First-principles data

An Al substitutional on Sn in RbSnBi (space group P63mc) (1 out of 8) was studied in HSE06 (remark: doubtful: it includes the strain energy of another functional's geometry), where its substitution energy E_sub equals 0.70 eV.

Within r2SCAN, a Ga substitutional on Pb in pyrite-type PbO2 (1 out of 8) is found to have a substitution energy E_sub of -0.20 eV.

Within r2SCAN, Zn substituting for Bi in MgBi2O6 (space group P42/mnm) (1 in 8) is found to have a substitution energy E_sub of 4.16 eV.

Within HSE06, a Pt substitutional on Ni in γ′-Ni3Al (space group Pm-3m) (1 out of 24) (remark: doubtful) is found to have a substitution energy E_sub of -0.81 eV.

A Ge substitutional on Ni in HfNi2Si2 (space group I4/mmm) (1 out of 10) was studied in r2SCAN, where its substitution energy E_sub equals 2.48 eV.

Within LDA, a Ge substitutional on As (site 1 of 2) in Ga4As3Sb (space group Pmm2) (1 out of 12) (remark: doubtful: it includes the strain energy of another functional's geometry) is found to have a substitution energy E_sub of 0.82 eV.

A Zr substitutional on Ta in α-Ta2C (space group P-3m1) (1 out of 18) was studied in r2SCAN+SOC, where its substitution energy E_sub equals 0.23 eV.

Li substituting for Zn in ZrZnInAl (space group Pmmm) (1 in 8) was studied in LDA (remark: doubtful: it includes the strain energy of another functional's geometry), where its substitution energy E_sub equals 0.01 eV.

Within r2SCAN, a W substitutional on vanadium in Cs2AgVS4 (space group Fddd) (1 out of 4) (remark: doubtful: it includes the strain energy of another functional's geometry) is found to have a substitution energy E_sub of 1.90 eV.

Pt substituting for Ga in Nb2GaC MAX phase (space group P63/mmc) (1 in 8) was studied in HSE06 (remark: doubtful), where its substitution energy E_sub equals -0.07 eV.

Within r2SCAN, Ge substituting for N (site 3 of 4) in In3N2P (space group P1) (1 in 8) is found to have a substitution energy E_sub of 0.94 eV.

An Ag substitutional on Cd (site 1 of 3) in Cd5S3Se2 (space group C2) (1 out of 15) was studied in HSE06 (remark: doubtful: it includes the strain energy of another functional's geometry), where its substitution energy E_sub equals 2.49 eV.